Crystal & Space group & System & Functional & Remark & Result \\
\hline
diamond-cubic Ge & Fd-3m & Re on Ge's site, with the pure elements as reservoirs & hybrid DFT (HSE06) & an unsure finite-size correction; a hybrid suits this metal reservoir poorly; not checked against measurements & defect formation enthalpy with the Fermi energy at midgap 2.88 eV; defect charge state q (EF at midgap) -1 e; formation energy E_f of the defect with charge 0 for a Fermi level at the top of the valence band 3.16 eV; formation energy E_f of the defect with charge -1 for a Fermi level at the top of the valence band 3.26 eV \\
GeSi3 & P-4m2 & Pd on Ge's site, an ordered alloy, with the pure elements as reservoirs & r²SCAN with HSE06 band edges & not checked against measurements & defect formation enthalpy with the Fermi energy at midgap 0.99 eV; defect charge state q (EF at midgap) 0.00 e \\
4H-SiC & P6₃mc & Agᵢ, Δμi = 0 for all elements, relative to the elemental phases & r²SCAN with HSE06 band edges & a lower state may be missing; not checked against measurements & defect formation enthalpy with the Fermi energy at midgap 9.78 eV; defect charge state q (EF at midgap) 1 e \\
alpha-GaN & - & Hg_Ga, Δμi = 0 for all elements, relative to the elemental phases & r²SCAN with HSE06 band edges & not converged with the cell's size; not checked against measurements & defect formation enthalpy with the Fermi energy at midgap 4.95 eV; defect charge state q (EF at midgap) -1 e \\
tetragonal TiPbO₃ & P4mm & As_O, Wyckoff position 1b, coordinated by 1 Ti at an average distance of 1.76 Å, chemical potentials referenced to the elemental phases (Δμi = 0) & hybrid DFT (HSE06) & not checked against measurements & defect formation enthalpy with the Fermi energy at midgap 6.24 eV; defect charge state q (EF at midgap) 3 e; formation energy E_f of the defect with charge +3 for a Fermi level at the top of the valence band 1.52 eV; formation energy E_f of the defect with charge -1 for a Fermi level at the top of the valence band 7.86 eV \\
wurtzite AlN & P6₃mc & Y_Al, Δμi = 0 for all elements, relative to the elemental phases & rev-vdW-DF2 with HSE06 band edges & not converged with the cell's size; not checked against measurements & defect formation enthalpy with the Fermi energy at midgap 1.53 eV; defect charge state q (EF at midgap) 0.00 e \\
rhombohedral GaInZnO₄ & R3m & Sc_In, Δμi = 0 for all elements, relative to the elemental phases & rev-vdW-DF2 with HSE06 band edges & not checked against measurements & defect formation enthalpy with the Fermi energy at midgap -4.76 eV; defect charge state q (EF at midgap) 0.00 e \\
zinc-blende GaSb & F4̄3m & Niᵢ, Δμi = 0 for all elements, relative to the elemental phases & rev-vdW-DF2 with HSE06 band edges & an unsure finite-size correction; a lower state may be missing; not checked against measurements & defect formation enthalpy with the Fermi energy at midgap 1.32 eV; defect charge state q (EF at midgap) 0.00 e \\
cubic SrTiO3 & Pm-3m & interstitial Si, with the pure elements as reservoirs & rev-vdW-DF2 with HSE06 band edges & a lower state may be missing; not checked against measurements & defect formation enthalpy with the Fermi energy at midgap -1.44 eV; defect charge state q (EF at midgap) 4 e \\
rhombohedral AlF₃ & - & Zr_Al, Δμi = 0 for all elements, relative to the elemental phases & hybrid DFT (HSE06) & a hybrid suits this metal reservoir poorly; not checked against measurements & defect formation enthalpy with the Fermi energy at midgap -0.24 eV; defect charge state q (EF at midgap) 1 e; formation energy E_f of the defect with charge +1 for a Fermi level at the top of the valence band -5.51 eV; formation energy E_f of the defect with charge 0 for a Fermi level at the top of the valence band 1.99 eV; formation energy E_f of the defect with charge -1 for a Fermi level at the top of the valence band 11.43 eV; formation energy E_f of the defect with charge -2 for a Fermi level at the top of the valence band 21.96 eV \\
anatase (TiO₂) & - & Bi_Ti, Δμi = 0 for all elements, relative to the elemental phases & rev-vdW-DF2 with HSE06 band edges & not checked against measurements & defect formation enthalpy with the Fermi energy at midgap 7.46 eV; defect charge state q (EF at midgap) 1 e \\
monoclinic HfO2 & P21/c & B on Hf's site, with the pure elements as reservoirs & r²SCAN with HSE06 band edges & not checked against measurements & defect formation enthalpy with the Fermi energy at midgap 5.61 eV; defect charge state q (EF at midgap) -1 e \\
cadmoselite (CdSe) & - & O_Se, Δμi = 0 for all elements, relative to the elemental phases & rev-vdW-DF2 with HSE06 band edges & not checked against measurements & defect formation enthalpy with the Fermi energy at midgap -0.72 eV; defect charge state q (EF at midgap) 0.00 e \\
B3 AlP & - & Feᵢ, Δμi = 0 for all elements, relative to the elemental phases & hybrid DFT (HSE06) & a lower state may be missing; a hybrid suits this metal reservoir poorly; not checked against measurements & defect formation enthalpy with the Fermi energy at midgap 1.35 eV; defect charge state q (EF at midgap) 1 e; formation energy E_f of the defect with charge +2 for a Fermi level at the top of the valence band -0.45 eV; formation energy E_f of the defect with charge +1 for a Fermi level at the top of the valence band 0.21 eV; formation energy E_f of the defect with charge 0 for a Fermi level at the top of the valence band 2.29 eV \\
InSb-I & - & As_Sb, Δμi = 0 for all elements, relative to the elemental phases & rev-vdW-DF2 with HSE06 band edges & an unsure finite-size correction; not checked against measurements & defect formation enthalpy with the Fermi energy at midgap -0.28 eV; defect charge state q (EF at midgap) 0.00 e \\
tetragonal TiBaO₃ & - & Ruᵢ, Δμi = 0 for all elements, relative to the elemental phases & rev-vdW-DF2 with HSE06 band edges & the perfect host is probably unstable at 0 K; a lower state may be missing; not checked against measurements & defect formation enthalpy with the Fermi energy at midgap 4.24 eV; defect charge state q (EF at midgap) 3 e \\
orthorhombic GeSe & - & Ta_Ge, Δμi = 0 for all elements, relative to the elemental phases & hybrid DFT (HSE06) & a hybrid suits this metal reservoir poorly; not checked against measurements & defect formation enthalpy with the Fermi energy at midgap 0.94 eV; defect charge state q (EF at midgap) 0.00 e; formation energy E_f of the defect with charge +3 for a Fermi level at the top of the valence band -0.30 eV; formation energy E_f of the defect with charge +2 for a Fermi level at the top of the valence band -0.04 eV; formation energy E_f of the defect with charge +1 for a Fermi level at the top of the valence band 0.34 eV; formation energy E_f of the defect with charge 0 for a Fermi level at the top of the valence band 0.94 eV \\
h-BN & - & Coᵢ, Δμi = 0 for all elements, relative to the elemental phases & hybrid DFT (HSE06) & a lower state may be missing; a hybrid suits this metal reservoir poorly; not checked against measurements & defect formation enthalpy with the Fermi energy at midgap 2.20 eV; defect charge state q (EF at midgap) 1 e; formation energy E_f of the defect with charge +2 for a Fermi level at the top of the valence band -0.78 eV; formation energy E_f of the defect with charge +1 for a Fermi level at the top of the valence band -0.55 eV; formation energy E_f of the defect with charge 0 for a Fermi level at the top of the valence band 3.76 eV; formation energy E_f of the defect with charge -1 for a Fermi level at the top of the valence band 8.58 eV \\
monoclinic ordered Ga₀.₁₂₅Al₀.₈₇₅N & Cm & Y_Ga, ordered alloy, elemental reference states for all atomic chemical potentials & rev-vdW-DF2 with HSE06 band edges & not checked against measurements & defect formation enthalpy with the Fermi energy at midgap -0.33 eV; defect charge state q (EF at midgap) 0.00 e \\
2H-MoS2 & P63/mmc & interstitial As, in the growth that favours it most, with chemical potentials relative to the elements of 0 eV for As & r²SCAN+rVV10 with HSE06 band edges & a lower state may be missing; not checked against measurements & defect formation enthalpy with the Fermi energy at midgap 4.43 eV \\
cubic C & Fd3̄m & Si_C, Δμi = 0 for all elements, relative to the elemental phases & rev-vdW-DF2 with HSE06 band edges & not checked against measurements & defect formation enthalpy with the Fermi energy at midgap 4.36 eV; defect charge state q (EF at midgap) 0.00 e \\
gamma-InSe & R3m & B on Se's site, on the 3a site with 3 In neighbours at a mean 2.65 Å, with the pure elements as reservoirs & hybrid DFT (HSE06) & not checked against measurements & defect formation enthalpy with the Fermi energy at midgap 4.31 eV; defect charge state q (EF at midgap) -1 e; formation energy E_f of the defect with charge 0 for a Fermi level at the top of the valence band 4.54 eV; formation energy E_f of the defect with charge -1 for a Fermi level at the top of the valence band 4.89 eV \\
2H-WSe₂ & - & Agᵢ, Δμi = 0 for all elements, relative to the elemental phases & hybrid DFT (HSE06) & a lower state may be missing; not checked against measurements & defect formation enthalpy with the Fermi energy at midgap 2.18 eV; defect charge state q (EF at midgap) 1 e; formation energy E_f of the defect with charge +1 for a Fermi level at the top of the valence band 1.43 eV; formation energy E_f of the defect with charge 0 for a Fermi level at the top of the valence band 2.78 eV \\
zinc-blende Ge₀.₅Si₀.₅ & - & Al_Si, Δμi = 0 for all elements, relative to the elemental phases & rev-vdW-DF2 with HSE06 band edges & not checked against measurements & defect formation enthalpy with the Fermi energy at midgap 0.14 eV; defect charge state q (EF at midgap) -1 e \\
rhombohedral TiZrPb₂O₆ & R3m & N_O, Wyckoff site 9b, coordinated by 1 Zr, 1 Ti and 1 Pb at an average distance of 2.19 Å, chemical potentials set to those of the pure elements & rev-vdW-DF2 with HSE06 band edges & not checked against measurements & defect formation enthalpy with the Fermi energy at midgap 4.09 eV; defect charge state q (EF at midgap) -1 e \\
cubic BP & - & Ruᵢ, Δμi = 0 for all elements, relative to the elemental phases & hybrid DFT (HSE06) & a lower state may be missing; a hybrid suits this metal reservoir poorly; not checked against measurements & defect formation enthalpy with the Fermi energy at midgap 5.21 eV; defect charge state q (EF at midgap) 0.00 e; formation energy E_f of the defect with charge +1 for a Fermi level at the top of the valence band 4.55 eV; formation energy E_f of the defect with charge 0 for a Fermi level at the top of the valence band 5.21 eV; formation energy E_f of the defect with charge -1 for a Fermi level at the top of the valence band 6.90 eV \\
orthorhombic ordered Hf₀.₅Zr₀.₅O₂ & Cmmm & C_Zr, Δμi = 0 for all elements, relative to the elemental phases & hybrid DFT (HSE06) & a hybrid suits this metal reservoir poorly; not checked against measurements & defect formation enthalpy with the Fermi energy at midgap 9.38 eV; defect charge state q (EF at midgap) 0.00 e; formation energy E_f of the defect with charge +4 for a Fermi level at the top of the valence band 5.53 eV; formation energy E_f of the defect with charge 0 for a Fermi level at the top of the valence band 9.38 eV; formation energy E_f of the defect with charge -2 for a Fermi level at the top of the valence band 18.58 eV \\
orthorhombic Ta₃N₅ & - & In_Ta, Wyckoff position 8f, coordinated by 6 N at 2.09 Å on average, all Δμ = 0 & rev-vdW-DF2 with HSE06 band edges & not checked against measurements & defect formation enthalpy with the Fermi energy at midgap 5.77 eV; defect charge state q (EF at midgap) -2 e \\
cubic GaAs & - & I_As, Δμi = 0 for all elements, relative to the elemental phases & r²SCAN with HSE06 band edges & not converged with the cell's size; not checked against measurements & defect formation enthalpy with the Fermi energy at midgap 1.82 eV; defect charge state q (EF at midgap) 2 e \\
bixbyite In₂O₃ & Ia3̄ & W_In, at the 24d position, 6 × O at ⟨d⟩ = 2.19 Å, all Δμ = 0 relative to the elements & hybrid DFT (HSE06) & a lower state may be missing; a hybrid suits this metal reservoir poorly; not checked against measurements & defect formation enthalpy with the Fermi energy at midgap -3.91 eV; defect charge state q (EF at midgap) 3 e; formation energy E_f of the defect with charge +3 for a Fermi level at the top of the valence band -7.81 eV; formation energy E_f of the defect with charge +2 for a Fermi level at the top of the valence band -5.40 eV \\
cubic InAs & F4̄3m & Ba_In, Δμi = 0 for all elements, relative to the elemental phases & r²SCAN+rVV10 with HSE06 band edges & not converged with the cell's size; not checked against measurements & defect formation enthalpy with the Fermi energy at midgap 0.46 eV; defect charge state q (EF at midgap) 0.00 e \\
rhombohedral GeTe & - & C_Te, Δμi = 0 for all elements, relative to the elemental phases & r²SCAN+rVV10 with HSE06 band edges & not checked against measurements & defect formation enthalpy with the Fermi energy at midgap 2.99 eV; defect charge state q (EF at midgap) -2 e \\